| Compound | Space group | System | Method | Remark | Calculated smallest direct gap [eV] |
|---|---|---|---|---|---|
| hafnium platinum sulfide HfPt2S6 | R-3 | - | optB88-vdW | - | 1.457 |
| (100)-oriented SrSeO3 surface | P2_1/m | film thickness 4.2 Å | hybrid DFT (HSE06) | - | 5.426 |
| Mo2WS3Te3 | Cm | - | optPBE-vdW | - | 0.867 |
| lithium chloride LiCl2 | P-1 | (100)-oriented surface, film thickness 7.0 Å | HISS | - | 5.274 |
| MgZn2N2 | P-3m1 | (11-20) surface, 5.0 Å film | HISS | - | 1.322 |
| PtHf2Se3Te3 | Cm | 2D sheet, layer count 1 | HSE06+D3 | doubtful: the cells may differ in a second way, such as a distortion that only some of them made, so their differences needn't come from the stated change | 0.929 |
| (001)-oriented Pb2UTeO8 surface | P2_1/c | film thickness 4.0 Å | DFT (r2SCAN) | - | 2.143 |
| lead cadmium sulfide Pb2CdS3 | Imm2 | (100)-oriented surface, film thickness 8.4 Å | rev-vdW-DF2 | - | 1.169 |
| (11-20)-oriented GaCdSbTe surface | R3m | film thickness 6.6 Å | hybrid DFT (HSE06) | - | 1.389 |
| magnesium lead tin selenide MgPb2SnSe4 | C2/m | (010)-oriented surface, film thickness 10.4 Å | r2SCAN+rVV10 | - | 0.521 |
| InGeBr3 | R-3 | - | HSEsol | - | 2.139 |
| (11-20)-oriented Rb3OI surface | P6_3/mmc | film thickness 15.4 Å | r2SCAN+D4 | - | 0.893 |